Crystal	Space group	System	Functional	Remark	Computed band gap Eg [eV]
Hf3TiAs4(11-20)	P3m1	7.4-Å-thick slab	r2SCAN meta-GGA	-	0.0
Ti3Mo2Zn(101)	P4/mmm	12.0-Å-thick slab	rMS-RPBEl	-	0.0
TiRh4Al5	P4/mmm	-	DFT (PBEsol)	-	0.0
MgZrRh(100)	P4/nmm	13.0-Å-thick slab	HSE12s	-	0.0
NiNb2S4TeSe	P-1	-	DFT-LDA	-	0.0
K2MnHgCl6(110)	P-1	7.2-Å-thick slab	HSE06 hybrid DFT	not the ground state; doubtful: the cells may differ in a second way, such as a distortion that only some of them made, so their differences needn't come from the stated change	4.1
RhCo3(311)	Pm-3m	4.3-Å-thick slab	r2SCAN meta-GGA	-	0.0
NbV2W3Mo6	Cmmm	-	HSE06 hybrid DFT	-	0.0